DFT results

HgFeAl4Se8 in F-43m, no. 216
functional: MACE-MPA-0 (machine-learned potential)
formation energy: -0.63 eV per atom

ordered W0.75Mo0.25Se2, nanosheet
functional: PW91
ionization potential (IP): 5.23 eV